Computed values

AFQMC on cohesion (with the RPA's size correction) predicts that orthorhombic magnesium germanium nitride [Pna2<sub>1</sub>, orthorhombic] has an E<sub>coh</sub> (AFQMC) of 4.578 eV atom⁻¹ and a fraction of the cohesive energy due to electron correlation of 45 %.
AFQMC on cohesion (with the RPA's size correction) predicts that ZnIn<sub>2</sub>SnN<sub>4</sub> [I-42m, tetragonal] has an E<sub>coh</sub> (AFQMC) of 3.765 eV atom⁻¹ and a fraction of the cohesive energy due to electron correlation of 58 %.